Q: What does HSE06@PBE give for a two-dimensional structure of tungsten telluride?
A: The electron affinity is 3.18 eV.

Q: What does PBEsol+D3(BJ) give for a two-dimensional structure of bismuth(III) sulfide (parallel-stacked bilayer, S on top of S)?
A: The electron affinity is 5.14 eV.

Task: estimate the rev-vdW-DF2 result for a sheet of MoTe2 (two layers, turned 180°, Te over a hollow).
Answer: electron affinity 4.04 eV

Q: What does LDA give for a two-dimensional structure of HfSTe?
A: The electron affinity is 5.48 eV.

Task: estimate the PBEsol+D3(BJ) result for a two-dimensional structure of tin(IV) sulfide (two monolayers in the same orientation, sulfur above tin).
Answer: electron affinity 5.76 eV

Q: What does rev-vdW-DF2 give for a two-dimensional structure of PbSb2Te4?
A: The electron affinity is 4.50 eV.

Task: estimate the optB88-vdW result for a sheet of SnBiSbTe4 (remark: doubtful).
Answer: electron affinity 4.63 eV

Task: estimate the HSE06@PBE result for a two-dimensional structure of SSeW (two monolayers in the same orientation, selenium above sulfur) (remark: doubtful).
Answer: electron affinity 4.35 eV

Q: What does HSE06@PBE give for a sheet of GaSe (two layers, turned 180°, Se over Se)?
A: The electron affinity is 3.58 eV.

Task: estimate the PBE+D3(BJ) result for a two-dimensional structure of Bi2Se2Te (bilayer, 180° twist, Se on top of Bi).
Answer: electron affinity 4.73 eV

Q: What does PBE+D3(BJ) give for a two-dimensional structure of In2SSe (bilayer, 180° twist, S on top of Se) (remark: doubtful)?
A: The electron affinity is 4.38 eV.

Task: estimate the HSE06@PBE result for a sheet of Ga2SeS (two layers, parallel, S over Ga) (remark: doubtful).
Answer: electron affinity 3.41 eV

Task: estimate the r2SCAN+D3(BJ) result for a two-dimensional structure of calcium chloride.
Answer: electron affinity 2.23 eV

Task: estimate the r2SCAN result for a sheet of CdCl2 (two layers, parallel, Cl over Cd).
Answer: electron affinity 3.90 eV

Q: What does HSE06 give for a two-dimensional structure of BrGeI (bilayer, one layer rotated by 180°, I directly above I) (remark: doubtful)?
A: The electron affinity is 4.23 eV.

Task: estimate the PBE+D3(BJ) result for a sheet of BiSbSe3 (two layers, parallel, Se over Sb) (remark: doubtful).
Answer: electron affinity 4.91 eV

Task: estimate the r2SCAN+rVV10 result for a two-dimensional structure of Bi2GeSeTe3 (remark: doubtful).
Answer: electron affinity 4.06 eV

Q: What does revPBE+D3(BJ) give for a two-dimensional structure of gallium(II) sulfide (two monolayers in the same orientation, sulfur above gallium)?
A: The electron affinity is 3.61 eV.

Q: What does LAK give for a two-dimensional structure of SeTeW (180°-twisted bilayer with Se in the hollow position) (remark: doubtful)?
A: The electron affinity is 2.93 eV.

Q: What does revPBE+D3(BJ) give for a two-dimensional structure of BiSbSe2Te (bilayer, 180° twist, Se on top of Sb)?
A: The electron affinity is 4.47 eV.

Q: What does LDA give for a two-dimensional structure of indium monotelluride (two monolayers in the same orientation, tellurium above indium) (remark: doubtful)?
A: The electron affinity is 4.19 eV.

Task: estimate the PBE+D3(BJ) result for a two-dimensional structure of MoSeTe (remark: doubtful).
Answer: electron affinity 4.10 eV

Q: What does PBE+D3(BJ) give for a sheet of InGaSSe (two layers, parallel, Se over S) (remark: doubtful)?
A: The electron affinity is 4.93 eV.

Task: estimate the r2SCAN+rVV10 result for a two-dimensional structure of BrHf2IN2 (bilayer, 180° twist, I on top of N) (remark: doubtful).
Answer: electron affinity 4.80 eV